Simulation summary

Within HSE06, the (101) surface of anglesite (PbSO4) (Pnma) (ending in Pb over 2 O, from the bulk band edges) is found to have a VBM depth below vacuum of 7.28 eV. Within r2SCAN, a (111) slab of monoclinic ZnSeO₄·H₂O (C2/c) (O-terminated, with O beneath, from the bulk band edges) is found to have a VBM depth below vacuum of 8.30 eV. Within r2SCAN+U, a (201) slab of monoclinic Co1 Nb2 O9 Sr3 (C2/m) (CoNb₂O₆-terminated, with Sr₃O₃ beneath, from the bulk band edges) is found to have a VBM depth below vacuum of 5.35 eV. A (111) slab of orthorhombic Cu1 O4 Y2 (Cmce) (terminated by half a layer of O, with 2 Y beneath, from the bulk band edges) was studied in r2SCAN, where its VBM depth below vacuum equals 4.87 eV. The (100) surface of SrMnSbF (P4/nmm) (ending in SrMnSbF over SrMnSbF, from the bulk band edges) was studied in HSE06, where its VBM depth below vacuum equals 3.92 eV. Within r2SCAN, a (100) slab of cubic O8 Si1 Sn6 (F4̄3m) (terminated by 2 O, with 4 Sn beneath, from the bulk band edges) is found to have a VBM depth below vacuum of 5.94 eV. The (100) surface of Zr2WO4(PO4)2 (Pbcn) (ending in O over O, O and P, from the bulk band edges) was studied in HSE06, where its VBM depth below vacuum equals 9.32 eV. Within r2SCAN, a (010) slab of monoclinic Ag1 La2 O1 P2 (C2/m) (Ag1 La2 O1 P2-terminated, with Ag1 La2 O1 P2 beneath, from the bulk band edges) is found to have a VBM depth below vacuum of 3.41 eV.